Q: What does r²SCAN give for an O atom (bonded to 2 Ga and 1 Zn; to 1 In, 2 Ga and 1 Zn without the defect; 3.92 Å from the defect) at interstitial H (charge +1; as a hydroxyl; nearest metals Ga at 2.4 Å, Ga at 2.5 Å, Zn at 2.7 Å, Ga at 3.0 Å and Ga at 3.1 Å) in amorphous form of InGaZnO4 (remark: such values missed their lab check; a learned potential made the glass)?
A: The quadrupole coupling C_Q of ¹⁷O is 4.63 MHz and the field-gradient asymmetry η is 0.43.

Task: estimate the LAK on r²SCAN geometries result for an O atom (bonded to 3 In and 1 Zn; 3.86 Å from the defect) at interstitial H (charge +1; as a hydroxyl; nearest metals In at 2.6 Å, In at 2.7 Å, In at 2.7 Å, Ga at 2.9 Å and In at 3.0 Å) in amorphous multicomponent oxide with In, Ga and Zn cations in a mole ratio of 10:1:1 (remark: such values missed their lab check; a learned potential made the glass).
Answer: quadrupole coupling C_Q of ¹⁷O -1.79 MHz

Q: What does LAK on r²SCAN geometries give for an O atom (bonded to 3 Ga; 2.99 Å from the defect) at interstitial H (charge +1; as a hydroxyl; nearest metals Ga at 2.4 Å, Ga at 2.5 Å, Ga at 2.7 Å, Ga at 3.1 Å and Ga at 3.3 Å) in amorphous form of Ga2O3 (remark: such values missed their lab check; a learned potential made the glass; includes a lasting rearrangement of the glass)?
A: The quadrupole coupling C_Q of ¹⁷O is 5.53 MHz.